Calculations on a (310) slab of Al2BN3 (space group Cmc2_1) with DFT (r2SCAN) yield a specific surface energy of 2.00 J m⁻². With DFT (r2SCAN), we obtain for La5Ba2As4S3 (space group I4/mmm) a bulk modulus K of 62 GPa. With the study of doping limits (r2SCAN+rVV10, against HSE06's band edges), we obtain for SnLi2Se3 (space group Cmc2_1) a p-type Fermi-level pinning energy above the valence-band maximum of 0.91 eV. With G0W0 with spin-orbit coupling, we obtain for IrGa23In8O48 (space group P1) a calculated energy gap of 1.97 eV.